DFT results

Within LAK on r2SCAN geometries, an O atom (bonded to 3 In and 1 Zn; 3.56 Å from the defect) (the higher in coupling of 2 such) at interstitial H (charge -1; as H on metal; nearest metals In at 1.7 Å, Ga at 1.9 Å, Ga at 2.9 Å, In at 3.4 Å and In at 3.5 Å) in am-InGaZnO4 (remark: such values missed their lab check; a learned potential made the glass; usually not the lowest form at this charge) is found to have a NQCC C_Q for ¹⁷O of 2.94 MHz.